{"compound": "gas-phase dissociative ionization e⁻ + InH2(OiPr) → InH2⁺ + OiPr + 2 e⁻", "method": "CCSD(T)//ωB97X-D3(BJ)", "remark": "not checked against measurements", "thermochemical threshold at 0 K [eV]": 10.21}
{"compound": "3-hexyne adsorbed on bare α-MoO3(010)", "system": "coverage 0.77 per nm², intact", "method": "r2SCAN+rVV10", "remark": "electrons probably enter the slab's conduction band, so it's sensitive to the cell and method; a bond of the surface opens", "adsorption energy, defined as E(adsorbate/surface) − E(surface) − E(free adsorbate) [eV]": -1.32}